Computed values

With rev-vdW-DF2, we obtain for CuH adsorbed on Al/Cu-terminated η2-CuAl(001) (axes b < c < a) a shortest bond from adsorbate Cu to surface Al of 2.48 Å, a shortest bond from adsorbate Cu to surface Cu of 2.50 Å, a shortest bond from adsorbate H to surface Al of 1.77 Å and a Cu-H bond length within the adsorbate of 1.63 Å.